{"formula": "W2Mo", "sg": "Cmcm", "case": "(001) surface, 8.9 Å film", "xc": "r2SCAN meta-GGA", "computed band gap [eV]": 0.00}
{"formula": "Pb3Mg2S3Se2 (11-20)", "sg": "R3m, no. 160", "case": "8.1 Å film", "xc": "r2SCAN meta-GGA", "remark": "doubtful: the cells may differ in a second way, such as a distortion that only some of them made, so their differences needn't come from the stated change", "surface energy [J/m2]": 0.33}
{"formula": "Pb2NaO6I", "sg": "P21/c, no. 14", "case": "S incorporated on the O sublattice (site 3 of 3), 1 in 24", "xc": "HSE06 hybrid DFT", "lattice constant a [Å]": 6.012, "lattice constant b [Å]": 5.933, "lattice constant c [Å]": 10.28, "mean distance from the doped site to its nearest neighbour [Å]": 2.352, "change in volume per atom [%]": 3.112}
{"formula": "CdI2-type PdTe2", "case": "Be incorporated on the Pd sublattice, 1 in 9", "xc": "r2SCAN meta-GGA", "substitution energy [eV]": 1.17}
{"formula": "Co3PdNi2", "sg": "P4/mmm", "case": "(101) surface, 9.8 Å film", "xc": "vdW-DF2", "work function [eV]": 4.59}
{"formula": "α-FeBiO3", "case": "K incorporated on the Bi sublattice, 1 in 8", "xc": "MS0", "net spin moment of the cell [μB]": 2, "largest spin moment on one atom [μB]": 3.977}
{"formula": "ordered AlP0.6As0.4 (100)", "sg": "C2, no. 5", "case": "8.8 Å film", "xc": "HSE06 hybrid DFT", "remark": "doubtful: it includes the strain energy of another functional's geometry", "surface energy [J/m2]": 1.55}
{"formula": "Sc3Rh2 intermetallic", "case": "slab cut parallel to the (0001) plane, about 11 Å thick, with Hf for the outermost Sc", "xc": "HSE06 hybrid DFT", "density of states within about 0.2 eV of the Fermi level [states/eV per atom]": 0.588}
{"formula": "lanthanum scandium nickel sulfide LaScNiS3", "sg": "P21/m, no. 11", "case": "neutral S interstitial, 24-atom cell, from the pure elements", "xc": "DFT (PBEsol)", "defect formation energy [eV]": 0.36}
{"formula": "rock-salt TaC (001)", "case": "8.9 Å film", "measured": "TaC (phase not stated): mean surface energy = 1.29 J/m² (1373 K)", "xc": "DFT (PBEsol)", "surface energy [J/m2]": 1.88}
{"formula": "akimotoite (MgSiO3)", "case": "In incorporated on the Si sublattice, 1 in 8", "xc": "r2SCAN meta-GGA", "substitution energy [eV]": 6.85}
{"formula": "In2Al4As3Sb3", "sg": "P3m1", "case": "Sn substituting for Sb (site 3 of 3), 1 in 12", "xc": "DFT (PBEsol)", "substitution energy [eV]": 0.48}